First-principles data

The (100) surface of Cu2SiSSe2 (Cmc21) (11.4 Å film) was studied in GW (G₀W₀@r2SCAN), where its theoretical minimum direct band gap equals 2.528 eV.
the (1 1 0) orthorhombic Sb$_{2}$OS$_{2}$ surface (#36) (14.8 Å thin film) was studied in DFT (PBEsol), where its theoretical minimum direct band gap equals 1.615 eV.